Calculated properties

Compound & Symmetry & System & Functional & Remark & Result \\
\hline
IrRuLaP2 & I-4m2, No. 119 & - & WC & - & near-Fermi-level density of states (DOS, window half-width ≈ 0.2 eV) 0.422 states/eV per atom \\
CoZnTi4N2 & Amm2, No. 38 & +1.2% biaxial strain in the (010) plane & HSE & - & near-Fermi-level density of states (DOS, window half-width ≈ 0.2 eV) 0.413 states/eV per atom; strain energy 4.398 meV/atom; mean biaxial stress (tension positive) 4.845 GPa \\
InZnZr2 & Cmmm, No. 65 & - & AM05 & - & near-Fermi-level density of states (DOS, window half-width ≈ 0.2 eV) 0.753 states/eV per atom; Fermi velocity averaged over the Fermi surface 3.366 10⁵ m/s \\
Y2La3Mg & P4/mmm, No. 123 & +1.5% uniaxial strain along [110], other dimensions held & r²SCAN & doubtful: it relaxed to a cell whose proportions differ from the given one's by over 8% & near-Fermi-level density of states (DOS, window half-width ≈ 0.2 eV) 1.423 states/eV per atom; strain energy 1.175 meV/atom; tension-positive uniaxial stress 0.756 GPa \\
ordered Hf0.5Zr0.5STe & Cm, No. 8 & -1% biaxial strain in the (100) plane & v2-sregTM & - & near-Fermi-level density of states (DOS, window half-width ≈ 0.2 eV) 0.113 states/eV per atom \\
AlCu5Hf & P4/mmm, No. 123 & - & HSE & - & near-Fermi-level density of states (DOS, window half-width ≈ 0.2 eV) 0.241 states/eV per atom \\
VW2S3Se3 & Cm, No. 8 & - & rVV10 & - & near-Fermi-level density of states (DOS, window half-width ≈ 0.2 eV) 0.411 states/eV per atom \\
Ca2La4CoNi3 & Cm & +1% biaxial strain in the (001) plane & HSE12s & - & near-Fermi-level density of states (DOS, window half-width ≈ 0.2 eV) 0.742 states/eV per atom; strain energy 1.397 meV/atom; mean biaxial stress (tension positive) 0.756 GPa \\
silver aluminium telluride & Pmn2_1, No. 31 & -1.6% biaxial strain in the (100) plane & LDA & - & near-Fermi-level density of states (DOS, window half-width ≈ 0.2 eV) 0.055 states/eV per atom; strain energy 3.454 meV/atom; mean biaxial stress (tension positive) -1.126 GPa \\
PtRbF6 & R-3, No. 148 & on the lattice of KPtF6 & HSE12 & - & near-Fermi-level density of states (DOS, window half-width ≈ 0.2 eV) 0.690 states/eV per atom \\
SnRh5 & Cmmm, No. 65 & - & r²SCAN & - & near-Fermi-level density of states (DOS, window half-width ≈ 0.2 eV) 1.159 states/eV per atom \\
TaPd3 & I4/mmm & on the lattice of TaNi3 & N12 & - & near-Fermi-level density of states (DOS, window half-width ≈ 0.2 eV) 0.302 states/eV per atom; Fermi velocity averaged over the Fermi surface 6.082 10⁵ m/s \\
CoRuBaAs2 & I-4m2, No. 119 & - & HSE12+SOC & - & near-Fermi-level density of states (DOS, window half-width ≈ 0.2 eV) 0.272 states/eV per atom \\
Ba & Im-3m & - & HSEsol & - & near-Fermi-level density of states (DOS, window half-width ≈ 0.2 eV) 1.055 states/eV per atom; Fermi velocity averaged over the Fermi surface 4.448 10⁵ m/s \\
CsCl-type RuV & - & - & r²SCAN & - & near-Fermi-level density of states (DOS, window half-width ≈ 0.2 eV) 1.558 states/eV per atom; Fermi velocity averaged over the Fermi surface 3.195 10⁵ m/s \\
AuPd & Pmma, No. 51 & - & GGA-PBEsol & - & near-Fermi-level density of states (DOS, window half-width ≈ 0.2 eV) 0.717 states/eV per atom; Fermi velocity averaged over the Fermi surface 4.015 10⁵ m/s; shear modulus (VRH average) 48.98 GPa; E_VRH 135.2 GPa; Poisson's ratio (Voigt–Reuss–Hill average) 0.381; polycrystalline P-wave velocity 3.987 km/s \\